Calculated properties

With AM05, we obtain for wurtz-kesterite FeAg2SiS4 (90° spiral magnetic order) a density of electronic states g(E) within roughly 0.4 eV on either side of the Fermi level of 0.347 states/eV per atom, a largest on-site spin moment of 3.227 Bohr magnetons and a ΔE vs. the FM-start solution of -8.760 meV per Fe atom. With BLYP, we obtain for orthorhombic Au2B in Pnnm (pressurized to 4 GPa) a density of electronic states g(E) within roughly 0.4 eV on either side of the Fermi level of 0.311 states/eV per atom. With rev-vdW-DF2, we obtain for trigonal PtSn2VSe8 in P-3m1 a density of electronic states g(E) within roughly 0.4 eV on either side of the Fermi level of 0.378 states/eV per atom, a spin polarization around the Fermi energy of 53.04 % and a largest on-site spin moment of 1.444 Bohr magnetons. Calculations on orthorhombic NiCo5Ir in Cmmm ((100) in-plane biaxial strain of +3%) with r²SCAN yield a density of electronic states g(E) within roughly 0.4 eV on either side of the Fermi level of 0.933 states/eV per atom, a spin polarization around the Fermi energy of -52.91 % and a largest on-site spin moment of 2.030 Bohr magnetons. With TM, we obtain for monoclinic In6NSb2PAs2 in Cm ((001) in-plane biaxial strain of +2.4%) a density of electronic states g(E) within roughly 0.4 eV on either side of the Fermi level of 0.138 states/eV per atom. With DFT-LDA, we obtain for tetragonal FeBaO2H in P4/mmm (magnetic configuration: parallel) a density of electronic states g(E) within roughly 0.4 eV on either side of the Fermi level of 0.427 states/eV per atom, a spin polarization around the Fermi energy of -48.77 % and a largest on-site spin moment of 2.233 Bohr magnetons. Calculations on trigonal Re2Mo2S3Te5 in P3m1 (pressurized to 2 GPa) with HSE yield a density of electronic states g(E) within roughly 0.4 eV on either side of the Fermi level of 0.240 states/eV per atom, a spin polarization around the Fermi energy of 40.24 % and a largest on-site spin moment of 0.750 Bohr magnetons. Calculations on tetragonal In5Ni in I4/mcm ((001) in-plane biaxial strain of +0.75%) with r²SCAN yield a density of electronic states g(E) within roughly 0.4 eV on either side of the Fermi level of 0.322 states/eV per atom, a strain energy of 0.524 meV per atom and an average in-plane normal stress (+ tensile, − compressive) of 0.546 GPa. Calculations on hexagonal Al6CoGe2 in P-6 with TASK yield a density of electronic states g(E) within roughly 0.4 eV on either side of the Fermi level of 0.248 states/eV per atom. Calculations on tetragonal Cu2Ag2O3 in I4_1/amd (pressurized to 9 GPa) with MS1 (remark: doubtful) yield a density of electronic states g(E) within roughly 0.4 eV on either side of the Fermi level of 0.441 states/eV per atom and a largest on-site spin moment of 0.000 Bohr magnetons. With MGGAC, we obtain for Au2SnBi in P3m1 a density of electronic states g(E) within roughly 0.4 eV on either side of the Fermi level of 0.389 states/eV per atom. Calculations on orthorhombic Mo5CrTa6 in Immm ((010) in-plane biaxial strain of -1.5%) with HSE yield a density of electronic states g(E) within roughly 0.4 eV on either side of the Fermi level of 0.642 states/eV per atom, a strain energy of 8.517 meV per atom and an average in-plane normal stress (+ tensile, − compressive) of -6.124 GPa. With r²SCAN, we obtain for trigonal VMoCr2N4 in P3m1 (P3m1-ordered, unlike-pair fraction 4%) a density of electronic states g(E) within roughly 0.4 eV on either side of the Fermi level of 0.536 states/eV per atom and an energy difference ΔE with respect to the P-6m2 arrangement having 18% dissimilar-atom pairs of 19.34 meV per atom. Calculations on MnAuSe4 in P2/m (spins parallel) with TM yield a density of electronic states g(E) within roughly 0.4 eV on either side of the Fermi level of 0.359 states/eV per atom, a spin polarization around the Fermi energy of -52.01 % and a largest on-site spin moment of 2.283 Bohr magnetons. With HSE, we obtain for monoclinic W2La8Te4SeS in C2/m a density of electronic states g(E) within roughly 0.4 eV on either side of the Fermi level of 0.484 states/eV per atom. With SCAN+rVV10, we obtain for monoclinic In2Bi2Sb2Te9 in C2/m a density of electronic states g(E) within roughly 0.4 eV on either side of the Fermi level of 0.168 states/eV per atom.